Calculations on monoclinic AgKO₂ (No. 12) with HSE06 hybrid DFT yield a computed band gap of 2.45 eV. With r2SCAN meta-GGA, we obtain for orthorhombic Ba₂CuO₄Pd (No. 47) a computed band gap of 0.00 eV. Calculations on hexagonal O₇P₂Si (No. 176) with DD-r2SCANH yield a computed band gap of 10.87 eV. Calculations on rhombohedral BKO₂ (No. 155) with HSE06 hybrid DFT yield a computed band gap of 5.46 eV. With HSE06 hybrid DFT, we obtain for monoclinic AsCl₄Hg₄ (No. 12) a computed band gap of 0.95 eV. Calculations on Cs2RbAgF6 (Fm-3m) with r2SCANh yield a computed band gap of 2.71 eV. With HSE06+D3, we obtain for orthorhombic BeFI (No. 20) a computed band gap of 5.74 eV. Calculations on hexagonal Be₃N₃Sc (No. 194) with HSE06 hybrid DFT yield a computed band gap of 2.45 eV.